Computed values

Compound; Symmetry; System; Functional; Remark; Result
Sr2Rh3AgSb4; P-4m2; neutral Rh-on-Sb antisite (site 2 of 3), 30-atom cell, from the pure elements; r2SCAN+SOC; doubtful: it includes the strain energy of another functional's geometry; defect formation energy 1.4 eV
Sc6Ru5Ag; Immm, no. 71; -; PBEsol; -; volume per atom 16 Å³ per atom
WMo4S4Se6; -; Sb substituting for Se (site 1 of 6) in a sheet, 1 in 12; PBEsol; doubtful; total spin magnetic moment of the cell 0.993 Bohr magnetons
Ti2Ru6B; Fm-3m, no. 225; -; r²SCAN; -; "D_calc 9.773 g cm⁻³; ⟨d_NN⟩ 2.221 angstrom; cell length a 7.854 angstrom; average bond length from Ti to its 12 closest atoms 2.779 angstrom"